Computed values

When a surface Cu atom (bonded to 2 O; 0.6 Å below the adsorbate-free surface's top heavy atom) beside reacted 1,3-dimethylimidazol-2-ylidene (turned into C5H8N2O (with O from the slab, with no bond to the surface)) on bare Cu2O(111) (coverage 0.81 per nm²) is calculated with PBEsol ΔSCF on r2SCAN+rVV10 geometries (remark: its lab check passed, but had no case like this; another termination may be more stable; the surface is metastable, as it has a lower form; includes a rearrangement of the slab; its calibration, in a metal, may not carry over; other products may be lower; less sure for a transition metal in a compound), the Cu 2p3/2 core ionization energy (relative to the vacuum level of the surface with no adsorbate, calibrated using one experimental peak) is 937.57 eV.

We ran PBEsol ΔSCF on r2SCAN+rVV10 geometries on a surface Cu atom (bonded to 7 Cu, and to N of the adsorbate; 0.1 Å above the adsorbate-free surface's top heavy atom; one of 2 alike) beside the adsorbed product of the step SiMe3(NMe2) → SiMe3* + NMe2* on pristine copper (110) substrate (at a coverage of 0.93/nm²) (remark: its lab check passed, but had no case like this; the product may have lower forms) and found that its BE(Cu 2p3/2) relative to the Fermi edge with single-line experimental calibration is 932.33 eV and its Cu 2p3/2 BE shift from the substrate signal is -0.48 eV.